DFT results

clean (0001) surface of ruthenium, reaction CCTBA → Co2(CO)5(C6H10)* + CO* (CCTBA = dicobalt hexacarbonyl tert-butylacetylene) at a full inhibitor layer of aniline (bound by aniline → C6H6N* + ½ H2; 1.9 per nm²), supercell area 1.57 nm², p_gas = 10 Pa | transition-state theory on r2SCAN+rVV10 (remark: not checked against measurements; from a constrained structure, not a true saddle; other bonds change too; the top may be a constrained point on the way into the layer; with estimated vibrations) | common logarithm of the rate coefficient for the reverse process (per second) at 250 °C -21.1
clean (100)-oriented TiN surface, reaction [C11H19O2]* + Ru(tmm)(CO)3 → [C11H19O2]Ru(tmm)(CO)2* + CO (Ru(tmm)(CO)3 = tricarbonyl(trimethylenemethane)ruthenium) at a full inhibitor layer of 2,2,6,6-tetramethyl-3,5-heptanedione (enol) (bound by Hthd → C11H19O2* + ½ H2; 1.7 per nm²), supercell area 1.78 nm², p_gas = 10 Pa | transition-state theory on optB88-vdW//r2SCAN+rVV10 (remark: not checked against measurements; from a constrained structure, not a true saddle; the final products' energy is unknown; with estimated vibrations) | log10 of the site-normalized net reaction rate in s⁻¹ at 150 °C, with competing channels neglected -48.6 | log10 of the site-normalized net reaction rate in s⁻¹ at 250 °C, with competing channels neglected -39.8 | log10 of the site-normalized net reaction rate in s⁻¹ at 350 °C, with competing channels neglected -33.7